Simulation summary

Formula	Symmetry	System	Method	Remark	Result
Mo(110) (clean surface)	-	benzenethiol adsorbed, surface cell area 1.12 nm²	transition-state theory on optB88-vdW//r2SCAN+rVV10	not checked against measurements	Arrhenius desorption activation energy of the intact molecule at 250 °C 3.17 eV; log10 of the first-order rate constant for molecular desorption in s⁻¹ at 150 °C -17.9; log10 of the first-order rate constant for molecular desorption in s⁻¹ at 250 °C -10.7; log10 of the first-order rate constant for molecular desorption in s⁻¹ at 350 °C -5.8; log10 of the first-order rate constant for molecular desorption in s⁻¹ at 450 °C -2.3
gaseous RuF2(NH2)	-	name: amidodifluororuthenium	binary-encounter-Bethe (BEB) theory on Hartree-Fock orbitals with an ωB97M-V threshold	not checked against measurements; Hartree-Fock's electronic state may differ from DFT's; a ground state's spin is unsure	total ionization cross section at an incident electron energy of 10 eV 0.0312 Å²; total ionization cross section at an incident electron energy of 12 eV 0.115 Å²; total ionization cross section at an incident electron energy of 15 eV 0.596 Å²; total ionization cross section at an incident electron energy of 20 eV 1.94 Å²; total ionization cross section at an incident electron energy of 30 eV 4.63 Å²; total ionization cross section at an incident electron energy of 50 eV 7.30 Å²
an O vacancy near the interface of amorphous Al2O3 on amorphous InGa3Zn2O8	-	2.0 Å into the amorphous Al2O3 from interface 1, total charge +1, reaction: H in the O vacancy → the vacancy + H on a nearby anion	HSE06 + transition-state theory with a kT/h prefactor	one path at one site in one model; the products have a lower arrangement; not checked against measurements	common logarithm of the zero-point-corrected back-reaction rate in s⁻¹ at 125 °C 2.9; common logarithm of the zero-point-corrected back-reaction rate in s⁻¹ at 400 °C 7.2
formation of the GeH⁺/O⁻ ion pair in electron collisions with free Ge(O)H molecules	-	-	CCSD(T)//ωB97X-D3(BJ)	not checked against measurements	0 K thermochemical limit for the reaction 10.95 eV
the aqueous cleavage of the Si-F bond of Si(OH)3-F by water (helped by F⁻)	-	3 further explicit waters, etchant at 1 mol/L, associative path	PBE0-D3(BJ)/SMD//B3LYP-D4	this method missed its lab check; the change with temperature is unreliable	log10 of the reaction rate per bond in 1/s from the Eyring equation at 80 °C with 1 M etchant 3.1
cyclic adsorbate cyclo[CH₂CH₂CH₂CHCH] on a Rh(111) slab	-	-	r2SCAN+rVV10//rev-vdW-DF2	the same calculation in rev-vdW-DF2 missed its lab check on binding energies; the slab's lower magnetic state isn't used	ΔG_ads (harmonic approximation, 200 °C, 10 Pa) -0.48 eV; ΔG_ads (harmonic approximation, 300 °C, 10 Pa) -0.21 eV; ΔG_ads (harmonic approximation, 400 °C, 10 Pa) 0.05 eV
H-covered GaN(0001)-2×2 with N adatoms	-	reaction In(CH3)3(g) + H* → In(CH3)2* + CH4(g) (exchange with a surface group; the molecule's C atom bonds to the surface group's H atom, and the rest of the molecule stays on the surface) at a surface N adatom, 1.05 nm² cell	HSE06-D3(BJ)//r2SCAN+rVV10	not checked against measurements	activation energy from the adsorbed state 1.45 eV; ETS − E(separated reactants) 0.36 eV; Ea,rev (from adsorbed products) 1.57 eV; overall energy barrier including desorption (largest rise from any state to a later one) 1.45 eV
intermediate of the gas-phase ligand exchange Mo(CH2CHCH2)Cp(CO)2 + Al(CH3)3 → Mo(CH2CHCH2)(CH3)(CO)2 + Al(CH3)2Cp	-	spin singlet, original and newly formed bonds coexisting	r2SCAN-D4//ωB97X-D3(BJ)	not checked against measurements	relative enthalpy ΔH at 298 K (isolated reactants taken as zero) 74.2 kJ mol⁻¹
fluorinated α-Al2O3(0001), with 10.2 F per nm²	-	reaction Al* + 3 F* + 2 SiI4(g) → Al vacancy + AlFI2(g) + 2 SiFI3(g) at a top Al atom (originally bonded to 3 F and 3 O), in a rebuilt form of the surface, 1.37 nm² cell	ωB97M-V//r2SCAN+rVV10	r2SCAN+rVV10 missed its lab check on which materials etch; the starting site has a lower form; the surface has many rebuilt forms, and lower ones may exist	energy change of the overall reaction per etched atom 4.08 eV
tetragonal PbTiO₃	No. 99	point defect Cr_Ti	G0W0 from r2SCAN + r2SCAN relaxation energies	less sure for a partly filled d or f shell; a charge may not be stable; the host's gap is unsure; not converged with the cell's size; not checked against measurements	charge-state transition level (2+/+) referenced to the VBM 0.41 eV
[Co(OH)₂(H₂O)₄](aq) ⇌ [Co(OH)₃(H₂O)]⁻(aq) + 2 H₂O + H⁺(aq)	-	-	PBE0-D3(BJ)/SMD//B3LYP-D4 with no outer waters and a literature proton hydration energy	the same calculation in ωB97M-V/SMD missed its lab check; the method's mean absolute error on like measurements is 4.1 log units	−log Ka at 25 °C 8.6
tungsten silicide WSi₂	No. 139	Mg diffusing interstitially	PBEsol on r2SCAN geometries	not checked against measurements; may not be converged with the cell's size	solution energy at the highest saddle point, relative to bulk Mg 9.35 eV
an O vacancy near the interface of amorphous HfO2 on amorphous InGa3Zn2O8	-	6.3 Å into the amorphous InGa3Zn2O8 from interface 1, at a site bonded to 2 Ga + 1 In	HSE	one site in one model; the glass itself may hold the carrier; a nearby site is lower; a lower state of another sort isn't counted; a lower structure may be missing; this method missed its lab check; includes rebonding	mass-weighted structural difference between the equilibrium geometries in charge states +2 and 0 24.3 amu^½ Å
amorphous indium gallium oxide with an atomic In:Ga ratio of 3:1	-	O atom (neighbours Ga at 1.81 Å (which has 4 O), In at 2.06 Å (5 O), In at 2.37 Å (6 O); 2.35 Å from the defect) at interstitial H (charge -1; as H on metal; nearest metals In at 1.8 Å, In at 2.0 Å, Ga at 2.8 Å, In at 3.0 Å and Ga at 3.1 Å)	HSE06 on r2SCAN geometries	such values missed their lab check; a learned potential made the glass; usually not the lowest form at this charge	¹⁷O quadrupole coupling constant (C_Q) 5.03 MHz; EFG tensor asymmetry 0.72
Zr	No. 194	N diffusing interstitially, approximately isotropic, value for the fastest direction, N₂ gas at 1 bar, hypothetical dilute solid solution with no compound phases	PBEsol + harmonic transition-state theory on rescaled r2SCAN geometries and vibrations	the same calculation in r2SCAN missed its lab check on diffusivities; beyond the dilute limit, so only a formal value	log10 permeability in atoms/(m·s) at 100 °C 39.6; log10 permeability in atoms/(m·s) at 400 °C 30.1; log10 permeability in atoms/(m·s) at 800 °C 25.8
the gas-phase dissociation InCl(PH3) → InCl + PH3	-	-	r2SCAN-D4//ωB97X-D3(BJ)	not checked against measurements	bond dissociation energy D_0 0.20 eV
Si(100)-(2×1), with one OH and one H on each dimer, and every OH on the same side of the row	-	bis(ethylcyclopentadienyl)ruthenium adsorbed on a full inhibitor layer of (dimethylamino)trimethylsilane (bound by SiMe3(NMe2) + H* → SiC3H9* + C2H7N; 3.4 per nm²), less one molecule per cell,, 1.18 nm² cell, gas at 10 Pa	transition-state theory on r2SCAN+rVV10	not checked against measurements; with estimated vibrations	log10 θeq of the intact molecule at 250 °C, neglecting reactions -6.2
Cl at the Rh(111)/α-quartz SiO₂(0001) coincidence interface with O-terminated SiO₂	-	one solute per 0.81 nm² of interface, lattice-matched at 13:4 surface cells with a 13.9° twist, mismatch strain of -1.5% and -1.5% taken up by SiO₂	r²SCAN	this method missed its lab check; an idealized interface, with no sites tried inside the SiO2; a lower, rearranged form isn't counted; the host has moments that may be an artifact; the fracture surfaces are metastable; the bare oxygen-rich face may have a lower form	Rice-Wang change in cleavage work per impurity atom (negative when embrittling), impurity left on the Rh side of the cleaved interface -3.39 eV; ΔW_sep (solute on the Rh fracture surface) -0.67 J m⁻²
V_O defect in the interface region of SiO₂ on Si(111)	-	at a depth of 3.8 Å in amorphous SiO₂ from interface 2, 2-fold coordinated by Si	HSE	one site in one model; a metastable level; this method missed its lab check; includes rebonding	mass-weighted structural difference between the equilibrium geometries in charge states +2 and +1 9.3 amu^½ Å
alpha-quartz SiO₂	No. 154	N_O–As_Si pair, charge +1, spin 1/2, about C1 symmetry, nucleus: N with 1 As at 1.76 Å and 1 Si at 1.76 Å, part of the defect and with the most spin	DD-PBE0 on HSE06 geometries	-	a_iso(¹⁴N) 30.9 MHz; b(¹⁴N) in A∥ = a + 2b 41.9 MHz; ¹⁴N NQCC -5.48 MHz; atomic spin population (Voronoi partitioning) 0.914 electrons
gaseous SnH3(NHtBu)	-	name: (tert-butylamido)trihydridotin	B2GP-PLYP-D3(BJ)//ωB97X-D3(BJ)	not checked against measurements; the ion is at best metastable	adiabatic electron affinity EA_ad -0.34 eV; vertical photodetachment energy of the anion 1.07 eV
gaseous CClBr3⁺	-	doublet, rearranged, cation of: tribromochloromethane	ωB97X-D3(BJ)	the ion is at best metastable	Hirshfeld charge on C 0.01 e; Hirshfeld charge on Cl 0.13 e; minimum Hirshfeld atomic charge q(Br) 0.16 e; highest Hirshfeld charge on any Br atom 0.35 e; Hirshfeld spin density on C 0.02; Hirshfeld spin density on Cl 0.00
amorphous indium zinc oxide with an atomic In:Zn ratio of 1:2	-	Zn atom (neighbours O at 1.85, 1.88 and 1.95 Å; nearest metal Zn at 2.90 Å; 2.43 Å from the defect) at an O vacancy (charge +2; the missing O was bonded to 2 In and 2 Zn; nearest metals In at 2.2 Å, Zn at 2.3 Å, Zn at 2.4 Å, In at 2.6 Å and Zn at 3.4 Å)	r2SCAN ΔSCF	not checked against measurements; a learned potential made the glass; includes a lasting rearrangement of the glass; without the cell's charged background, about 0.2 eV higher per unit of positive charge	EB(Zn 2p) − ⟨EB(Zn 2p, defect-free film)⟩ 1.12 eV
W replacing one Ni atom at a depth of 0.7 Å in Ni-terminated δ-Ni₂Si(100)	-	indexed with b < a < c	r2SCAN+rVV10 on rescaled rev-vdW-DF2 geometries	the same calculation in rev-vdW-DF2 missed its lab check on pure metals	segregation energy ΔE_seg referenced to a like site 3.8 Å beneath the surface (negative values favour this site) 0.34 eV